{"formula": "the reaction Ni(iPr-amd)2* → Ni(iPr-amd)* + iPr-amd* on Ni/Si-terminated NiSi(010) (axes b < a < c)", "case": "iPr-amd: N,N'-diisopropylacetamidinate", "xc": "rev-vdW-DF2", "Ni-N distance in the transition state (breaking bond) [Å]": 2.15, "magnitude of the transition state's imaginary frequency (rigid slab) [cm-1]": 44, "net Bader charge on the adsorbate in the transition state [e]": -1.32, "zero-point correction to the forward barrier [eV]": -0.02}
{"formula": "(2×1)-reconstructed Ge(100) carrying one H on every dimer atom", "case": "etch step (*Ge)2(*GeH)GeF + F(g) → (*Ge)2GeF2 + *GeH• (F• breaking the Ge-Ge dimer bond), surface area of 1.28 nm² per cell", "xc": "r2SCAN+rVV10", "remark": "its electronic state is in doubt", "zero-point correction to the activation barrier (from the start of the path) [eV]": -0.01, "zero-point correction to the transition-state energy (relative to the separated reactants) [eV]": 0.03}
{"formula": "bare Ta(110) surface", "case": "C atom (bonded to H, N and C, and to Ta of the surface; C-N 1.45 Å, C-C 1.50 Å, C-surface Ta 2.35 Å) of intact adsorbed pyridine, areal coverage of 0.81 per square nanometer", "xc": "r2SCAN+rVV10", "bond length C-H [Å]": 1.09, "height above the adsorbate-free surface's top heavy atom [Å]": 1.9}
{"formula": "Hf1 O4 Si1", "sg": "I41/amd", "case": "V_O-B_Si complex, charge +2, spin 1/2, about Cs symmetry, nucleus: Hf with 7 O at 2.08 to 2.25 Å, 2.25 Å from the atom with the most spin", "xc": "PBEsol on HSE06 geometries", "net spin on the atom (in its Voronoi cell) [electrons]": -0.008}
{"formula": "aminated m-HfO2(001) (3.8 bridging NH2, 3.8 bridging OH per nm²) with adsorbed ClF3", "case": "coverage 0.95 per nm², reacted: split into FCl (unbound) and 2 × F (on Hf), 2 Cl-F bonds opened", "xc": "HSE06-D3//r2SCAN+rVV10", "remark": "not checked against measurements; the surface is metastable, as it has a lower form; other products may be lower", "reactive adsorption energy from the gas (negative if exothermic) [eV]": -3.77}
{"formula": "the aqueous cleavage of the Hf-N bond of HfF3-NHHf(OH)3 (a cluster model of the oxidised surface of a nitride of Hf) by H2O2 (keeping its O-O bond)", "case": "3 further explicit waters, etchant at 1 mol/L, a path on which the metal first binds the new group", "xc": "LC-ωPBE-D3(BJ)/SMD//B3LYP-D4", "remark": "this method missed its lab check; includes the metal's uptake of water; the metal may hold too few waters; forms with a further bridge, which can be much lower, were left out", "Gibbs energy of the reactant complex relative to the separated reactants (25 °C) [kJ/mol]": -181.5, "Gibbs energy of the first transition state relative to the separated reactants (Hf-O forms, 25 °C) [kJ/mol]": -156.7, "Gibbs energy of the first intermediate relative to the separated reactants (with the bond whole and a new group other than water on the metal, 25 °C) [kJ/mol]": -192.9, "Gibbs energy of the second transition state relative to the separated reactants (H transfer, 25 °C) [kJ/mol]": -192.6, "Gibbs energy of the second intermediate relative to the separated reactants (with the bond whole and a new group other than water on the metal, 25 °C) [kJ/mol]": -208.6, "Gibbs energy of the third transition state relative to the separated reactants (Hf-N breaks, 25 °C) [kJ/mol]": -134.8}
{"formula": "zb-GaN:Zn,W with Zn on 6.25% and W on 2.08% of cation sites", "case": "zero stress, one Ga44Zn3WN48 special quasirandom structure (SQS)", "xc": "r2SCAN+rVV10", "effective coordination number of N": 4.0, "mean bond length of N [Å]": 1.946}
{"formula": "Os1 Si1", "sg": "Pm-3m", "case": "free-standing (111) slab, 2.97 nm thick,, atomic layers: 35, termination: Si on both faces", "xc": "DFT (r2SCAN)", "relaxed interlayer spacing (layers 1 and 2 from the top) [Å]": 0.849, "relaxed interlayer spacing (layers 2 and 3 from the top) [Å]": 0.587, "relaxed interlayer spacing (layers 3 and 4 from the top) [Å]": 1.085}
{"formula": "gaseous WF3Cl3", "case": "name: trichlorotrifluorotungsten", "xc": "G0W0@ωB97X-D3(BJ)//ωB97X-D3(BJ)", "remark": "not checked against measurements", "binding energy of occupied level 7 (counted from the highest, with levels of like energy grouped) [eV]": 14.2, "binding energy of occupied level 8 (counted from the highest, with levels of like energy grouped) [eV]": 15.2, "binding energy of occupied level 9 (counted from the highest, with levels of like energy grouped) [eV]": 15.8, "binding energy of occupied level 10 (counted from the highest, with levels of like energy grouped) [eV]": 16.0, "binding energy of occupied level 11 (counted from the highest, with levels of like energy grouped) [eV]": 16.2, "binding energy of occupied level 12 (counted from the highest, with levels of like energy grouped) [eV]": 16.7}
{"formula": "α-quartz GeO2", "sg": "P3121", "case": "Si on Ge's site next to Y on Ge's site, charge -1, C1 symmetry, local vibrational mode: the highest of 7, mainly a stretch of O-Si", "xc": "DFT (r2SCAN)", "remark": "the structure may be metastable in r2SCAN", "share of the mode's kinetic energy (on an O 1.58 Å from the defect's Si)": 0.54, "share of the mode's kinetic energy (on the defect's Si)": 0.35, "share of the mode's kinetic energy (on an O 1.64 Å from the defect's Si)": 0.03, "angle of the motion from the c axis (for the defect's Si) [degrees]": 30}
{"formula": "zinc-blende GaAs", "sg": "F-43m", "case": "Sn on Ga's site next to a vacancy of Ga, charge -1, spin 1/2, about C1 symmetry, nucleus: Sn with 4 As at 2.58 to 2.61 Å, part of the defect, 4.6 Å from the atom with the most spin", "xc": "PBEsol on HSE06 geometries", "remark": "probably depends on the cell's size; sensitive to the k-mesh", "net spin on the atom (in its Voronoi cell) [electrons]": 0.001}
{"formula": "hydroxylated (-111) face of monoclinic-phase ZrO2 bearing 4.5 bridging OH groups per square nanometer", "case": "surface Zr atom (bonded to 6 O, and to C of the adsorbate; 1.6 Å below the adsorbate-free surface's top heavy atom) beside intact adsorbed pyrrole, areal coverage of 0.75 per square nanometer", "xc": "r2SCAN ΔSCF on r2SCAN+rVV10 geometries", "remark": "its lab check passed, but had no case like this; its calibration, in a metal, may not carry over; less sure for a transition metal in a compound", "core-level Zr 3d5/2 binding energy (from the vacuum level of the adsorbate-free surface, calibrated to one measured line) [eV]": 185.87}